Task: estimate the DFT (r2SCAN) result for the Ag_In defect in bixbyite indium oxide (24d site, 6-fold O coordination, mean distance 2.19 Å).
Answer: Bader charge on Ag for defect charge state q = +2 1.47 e, Bader charge on Ag for defect charge state q = +1 1.34 e, Bader charge on Ag for defect charge state q = 0 1.21 e and Bader charge on Ag for defect charge state q = -1 0.99 e

Task: estimate the DFT (r2SCAN) result for the Agᵢ defect in C-type yttrium oxide.
Answer: Bader charge on Ag for defect charge state q = +3 0.88 e, Bader charge on Ag for defect charge state q = +2 0.70 e and Bader charge on Ag for defect charge state q = +1 0.45 e

Task: estimate the DFT (r2SCAN) result for interstitial Ag in zinc-blende GaAs (F-43m).
Answer: Bader charge on Ag for defect charge state q = +1 0.19 e

Q: What does DFT (r2SCAN) give for the Agᵢ defect in alpha-alumina (R-3c, #167) (remark: the guest may have taken a host atom's site)?
A: The Bader charge on Ag for defect charge state q = +4 is 1.41 e, the Bader charge on Ag for defect charge state q = +3 is 1.26 e, the Bader charge on Ag for defect charge state q = +2 is 1.01 e and the Bader charge on Ag for defect charge state q = +1 is 0.62 e.

Task: estimate the DFT (r2SCAN) result for the Agᵢ defect in zinc-blende GeSi.
Answer: Bader charge on Ag for defect charge state q = +1 0.04 e